Compound & System & Functional & Remark & I$_{IR}$ per cell (E ⊥ surface) [km/mol] \\
\hline
Si(110) with adsorbed H covering the rest of the surface & band of the Si-H stretch of SiH bonded to Si (one mode per cell) at the reacting site after the step Si2H5* → SiH* + SiH4(g) (at two bonded surface atoms (Si-Si2H5 and Si-H)), 1.3 nm² surface cell & r²SCAN+rVV10 & not checked against measurements; this method's intensities are noisy on Si and Ge, and weak ones by twofold or more; the product may have lower forms & 3.2 \\
saturated AlN(10$\bar{1}$0) with one Al–NH$_{2}$ bond per topmost Al and one N–H bond per topmost N & band of the bend of NH bonded to three Al (the lower in wavenumber of 2 such; one mode per cell) at the reacting site before the step N-H* + Hf(NEtMe)4 → N-Hf(NEtMe)3* + HNEtMe, 0.9 nm² surface cell & rev-vdW-DF2 & not checked against measurements & 0.3 \\